First-principles data

corundum (Al2O3), V_O–C_O, net spin 1 μB at charge +3 and 0 μB at charge +2; HISS (remark: it has rearranged away from the named sites; one charge is never the lowest (negative U); such barriers missed their lab check, and real ones can be far lower); classical hole capture barrier at charge +2 from the configuration coordinate diagram: 0.27 eV; Marcus activation energy for hole capture by the defect in charge state +2: 0.21 eV
monoclinic HfO2 (space group P2_1/c), V_O–S_O, on the O site with 3 Hf neighbours at a mean 2.08 Å and the O site with 3 Hf neighbours at a mean 2.08 Å, net spin 1 μB at charge +3 and 0 μB at charge +2, in a metastable form at charge +3; r²SCAN (remark: it has rearranged away from the named sites; one charge is never the lowest (negative U); such barriers missed their lab check, and real ones can be far lower); classical electron trapping barrier from configuration-coordinate potential energy curves, defect charge +3 before capture: 2.21 eV
monoclinic ZrO2, Ga_Zr, net spin 3 μB at charge +2 and 2 μB at charge +1; HISS (remark: the same atoms are lower as another defect; the host also self-traps holes; such barriers missed their lab check, and real ones can be far lower); classical hole capture barrier at charge +1 from the configuration coordinate diagram: 0.06 eV; Marcus activation energy for hole capture by the defect in charge state +1: 0.06 eV